Calculated properties

We ran LDA on Hf4C3N (space group Pm-3m) (remark: doubtful: it includes the strain energy of another functional's geometry) and found that its E_mix (ref. HfC and HfN, both Fm-3m) is -49.38 meV per atom.